First-principles data

[r²SCAN] monoclinic Ca2CdO3 (#12): mean electron effective mass = 0.35 electron masses
[r²SCAN] monoclinic Cu2MgO4Zn (#5): formation energy = -1.45 eV per atom
[r²SCAN] tetragonal Cd2Ge2STe3 (#123): density of states within about 0.2 eV of the Fermi level = 0.159 states/eV per atom
[r²SCAN] orthorhombic Co3Mo3Ni2 (#25): density of states within about 0.2 eV of the Fermi level = 0.772 states/eV per atom, spin polarisation near the Fermi level = -25.83 %, largest spin moment on one atom = 1.960 μB
[rVV10] C12H10Cl2ZnN2O4 (P-1): lowest optical phonon at the zone centre (negative if imaginary) = 27.45 cm⁻¹
[r²SCAN] hexagonal Ge3Mn5, +2.4% equibiaxial strain in (0001), other strain components zero: net magnetic moment = 1.88 μB per atom [experimental value: unstrained Ge3Mn5 (Mn5Si3 type, P63/mcm): saturation moment per atom 1.56 μB]
[PBEsol] MnRh (Pm-3m): formation energy = -0.07 eV per atom
[HSE06] monoclinic Ba4Cu2OS5 (#12): calculated band gap = 0.70 eV
[HSE06] chalcopyrite AgAlS2 (remark: doubtful): hole mass (harmonic mean over directions) = 1.195 m_e
[PBEsol] FeIn (P6/mmm), spins up-up-down: density of states within about 0.2 eV of the Fermi level = 1.540 states/eV per atom, spin polarisation near the Fermi level = -1.31 %, largest spin moment on one atom = 1.864 μB, energy relative to the parallel start = 253.1 meV per Fe atom
[SevenNet-0 (machine-learned potential)] orthorhombic Co3IrNi2 (#38): bulk modulus = 203 GPa
[HSE06+D3] 1T-PtS2 (P-3m1): mean electron effective mass = 0.32 electron masses
[HSE06] ScAgSe2 (P-421m), on the lattice of TmAgSe2: calculated band gap = 1.49 eV
[PBEsol] Sr3PbCu2O6 (P1), C2 order: volume = 14.3 Å³ per atom
[r²SCAN] cubic F6GaMo (#225): formation energy = -2.72 eV per atom
[LDA] hexagonal B6MgV2 (#191): formation energy = -0.57 eV per atom
[PET-OMAD-S (machine-learned potential)] trigonal CSi (#156), uniaxial [1-100] strain of +1%: energy relative to the unstrained cell = 1.449 meV/atom, uniaxial stress, positive in tension = 4.428 GPa
[DD-RSH-CAM] rhombohedral C6H18Cr2N12 (#148), under 2 GPa pressure: calculated band gap = 7.72 eV
[LAK] monoclinic Ni7V2 (#12), at the lattice parameters of Ta2Ni7: density of states within about 0.2 eV of the Fermi level = 1.018 states/eV per atom
[SevenNet-l3i5 (machine-learned potential)] HfNi4Hg (F-43m): shear modulus (Hill average) = 49.11 GPa, Young's modulus (Hill average) = 136.4 GPa, elastic constant C11 = 254.9 GPa, elastic constant C12 = 178.2 GPa, elastic constant C44 = 57.95 GPa, Poisson's ratio (Hill average) = 0.388
[LDA] tetragonal Pd2Ti (#139), +3% [100] uniaxial strain, lateral dimensions fixed: density of states within about 0.2 eV of the Fermi level = 0.705 states/eV per atom, mean Fermi velocity = 3.194 10⁵ m/s
[r²SCAN] rhombohedral CdPb3SnTe5 (#166), R3m-type order, 14% pairs of dissimilar atoms: volume = 32.9 Å³ per atom
[PBEsol] monoclinic CuPdSc3 (#10) (remark: without LO-TO splitting): highest zone-center phonon frequency = 250 cm⁻¹
[PBEsol+DMFT] orthorhombic CaF5Fe (#71): largest lasting moment of a d shell in the paramagnet = 4.799 μB, largest instantaneous moment of a d shell = 4.818 μB